Simulation summary

When the gas-phase reaction Mg(NEtMe)2 → MgH(NEtMe) + MeN=CHMe is calculated with transition-state theory on PBE0-D3(BJ) (remark: not checked against measurements; the saddle lies below the separated products), the log10 of the high-pressure rate constant in s⁻¹ (200 °C) is 0.2, the log10 of the high-pressure rate constant in s⁻¹ (300 °C) is 2.5 and the log10 of the high-pressure rate constant in s⁻¹ (400 °C) is 4.2.
We ran r²SCAN ΔSCF on r²SCAN+rVV10 geometries on a Mg atom (bonded to 6 C, and to O and Ir of the surface) of intact adsorbed MgCp2 on Ir(111), with a quarter layer of O in fcc hollows (2×2) (coverage 0.98 per nm²) (remark: its lab check passed, but had no case like this; partly dissociated, with a bond stretched by over 18%; its calibration, in a metal, may not carry over) and found that its core-level Mg 2p3/2 binding energy (from the Fermi level, calibrated to one measured line) is 50.69 eV.
We ran r2SCAN on an In atom (neighbours O at 2.05, 2.05, 2.11, 2.17 and 2.38 Å; nearest metal In at 3.16 Å; 3.01 Å from the defect) at an O vacancy (charge +1; the missing O was bonded to 3 In; nearest metals In at 2.2 Å, In at 2.3 Å, In at 3.0 Å, Zn at 3.2 Å and In at 3.7 Å) in amorphous InGaZnO4 of low density (4.75 g/cm³) (remark: a learned potential made the glass; this form is never the stable one in HSE06) and found that its net s spin on the atom (in its PAW sphere) is 0.008 electrons, its net p spin on the atom (in its PAW sphere) is 0.000 electrons and its net d spin on the atom (in its PAW sphere) is 0.000 electrons.
When the gas-phase ion-pair formation e⁻ + MoCl4(PMe3)2 → MoCl4(PMe3)⁻ + PMe3⁺ + e⁻ is calculated with PBE0-D3(BJ)//ωB97X-D3(BJ) (remark: not checked against measurements), the thermochemical threshold energy at 0 K is 6.40 eV.